First-principles data

compound	space group	case	observed	method	result
Pd2Zn	Pnma	-	-	phonons alone in r²SCAN, at 300 K	mean free path of electrons at 300 K in r2SCAN, with any correction for spin-orbit coupling 31.9 nm; phonon-limited resistivity at 300 K 5.95 μΩ cm
Nd₂BC	C2/m, #12	-	-	rev-vdW-DF2	density 6.08 g/cm³; energy above competing phases 0 meV/atom; states at Fermi level 0.59 per eV per atom
Ca₂Bi₂O₅ (calcium bismuth oxide)	P1̄, #2	-	-	r²SCAN+rVV10	frequency of ²⁰⁹Bi's highest NQR line 116.4 MHz
TaSbO4	Pnna	-	-	Meep, on r²SCAN with the gap of HSE06	wire-grid extinction ratio at 365 nm 0.3 dB; wire-grid transmittance at 365 nm 96 %
LaNiCd	Cmcm	-	-	r2SCAN	density 7.65 g/cm³; energy above competing phases 20 meV/atom; cohesive energy 3.55 eV/atom; states at Fermi level 0.65 per eV per atom
cubic strontium dichloride	-	-	-	rev-vdW-DF2	net moment 0.00 μB per atom
Zr₈C₃O₂	C2/m, #12	-	-	r2SCAN	volume 15.4 Å³ per atom
Dy2TeSe2	Immm	(011) surface	-	r²SCAN+rVV10	surface energy 0.48 J/m²
Mg4Co3Al2Sn3O16	Cm	-	-	r²SCAN+U	volume 11.2 Å³ per atom
MnWO4	P2/c	-	-	r²SCAN+U+rVV10	net moment 0.00 μB per atom
LiPd2Ag3	Cmmm	-	-	r²SCAN+rVV10	volume 15.5 Å³ per atom
MoSe2	R3m	-	-	HSE06+D3	net moment 0.00 μB per atom
chalcopyrite lithium indium ditelluride	-	-	band gap 1.46 eV (chalcopyrite)	DD-RSH-CAM with spin-orbit coupling	calculated band gap 2.48 eV
CuGaSeS	I2₁2₁2₁, #24	-	-	r2SCAN	density 5.04 g/cm³; energy above competing phases 8 meV/atom; cohesive energy 3.69 eV/atom
PdPtGe₂ (palladium platinum germanide)	P2₁/m, #11	-	-	r2SCAN	net moment 0.00 μB per atom
intermetallic Hg₆Tl	P4/mmm, #123	-	-	r2SCAN	net moment 0.00 μB per atom